Simulation summary

1. Br–Si bond cleavage in adsorbed SiBr on W(110), leaving Br* and Si*: harmonic transition-state theory on optB88-vdW//rev-vdW-DF2 (remark: the same calculation in rev-vdW-DF2 missed its lab check on barriers; the saddle is mainly another motion than the bond's breaking) lg(k_fwd/s⁻¹) at 200 °C 9.2, lg(k_fwd/s⁻¹) at 300 °C 9.7, lg(k_fwd/s⁻¹) at 400 °C 10.1, log10(k_rev/s⁻¹) at 300 °C, per site at unit coverages 2.8
2. 3C-SiC (space group F-43m), As_C, charge state +1: HSE06 (partly with r²SCAN force constants) + T-matrix (remark: not checked against measurements; the defect's scattering is probably a little low; a weak resonance can come from the cell's size) phonon frequency at the scattering resonance 5.4 THz
3. Cl2 adsorbed on Ir(111), with a quarter layer of O in fcc hollows (2×2), coverage 0.98 per nm², reacted: split into 2 × Cl (on Ir), 1 Cl-Cl bond opened: r²SCAN+rVV10 (remark: not checked against measurements; other products may be lower) reactive adsorption energy E_ads vs. gas-phase adsorbate (more negative = stronger binding) -3.27 eV
4. additional O atom in a-WN, single structural model, most stable position, neighboring tungsten atoms at 2.08, 2.10, 2.12 and 2.18 Å, no zero-point correction: PBEsol on rescaled r²SCAN geometries (remark: not checked against measurements; a learned potential made the glass) energy change per atom on dissolving from triplet O2 gas into the most stable site -2.74 eV
5. clean Si(100)-p(2×2) surface with asymmetric dimers, F atom (bonded to Si of the surface; F-surface Si 1.58 Å; one of 2 alike) of reacted NF3 (split into N (on Si) and 3 × F (on Si)), surface coverage 0.85 nm⁻²: r²SCAN on r²SCAN+rVV10 geometries (remark: other products may be lower) ground-state Bader charge of F -0.84 e, QTAIM charge of F in the presence of the core hole, including the hole's charge -0.03 e, screening electrons gained by the adsorbate with the core hole (Bader count, which overstates charge transfer) 0.19, peak-to-peak variation of the initial-state fluorine 1s shift among like atoms 0.20 eV
6. the gas-phase reaction SbCl3(NH3) → SbCl3 + NH3: a collision-limit estimate on ωB97M(2)//PBE0-D3(BJ) (remark: not checked against measurements) upper-bound log10 k(p→∞) at 200 °C, with k in s⁻¹ 12.2, upper-bound log10 k(p→∞) at 300 °C, with k in s⁻¹ 12.9
7. low-density amorphous InGaZnO4 (4.75 g/cm³), Ga atom (bonded to 4 O; 2.42 Å from the defect) at interstitial H (charge +1; as a hydroxyl; nearest metals Ga at 2.4 Å, Zn at 2.5 Å, Zn at 2.7 Å, Zn at 2.7 Å and Zn at 3.2 Å): r²SCAN (remark: such values missed their lab check; a learned potential made the glass; the sign means little, as η is near 1) ⁷¹Ga quadrupole coupling constant (C_Q) -18.0 MHz, asymmetry parameter η of the electric field gradient tensor 0.94
8. gas-phase reaction CHCCHCCF2 → CHCCCCF2 + H: ωB97M-V//PBE0-D3(BJ) reaction enthalpy at 298 K 345.4 kJ/mol
9. gas-phase dissociative ionization e⁻ + SnCl2(NCMe) → SnCl2⁺ + MeCN + 2 e⁻, NCMe: acetonitrile: r²SCAN-D4//ωB97X-D3(BJ) (remark: not checked against measurements) thermochemical reaction threshold ΔE(0 K) 10.45 eV
10. gaseous SeBr4⁺, doublet, rearranged, cation of: selenium tetrabromide: ωB97X-D3(BJ) Se Hirshfeld charge 0.42 e, lowest Hirshfeld partial charge on any Br atom 0.10 e, maximum Hirshfeld atomic charge q_max(Br) 0.19 e, spin population (Hirshfeld) of the selenium atom 0.59, minimum Hirshfeld spin population on any Br atom 0.03, highest Br Hirshfeld spin population 0.15
11. the gas-phase dissociative ionization e⁻ + TaI5 → TaI4⁺ + I + 2 e⁻: ωB97M-V//ωB97X-D3(BJ) (remark: not checked against measurements) thermochemical reaction threshold ΔE(0 K) 8.55 eV
12. a 3-atom W cluster on monolayer MoTe2, unreacted with the surface: r²SCAN+rVV10 (remark: this method missed its lab check; the flat form isn't level) energy of the heaped or upright form less the flat-lying form 0.22 eV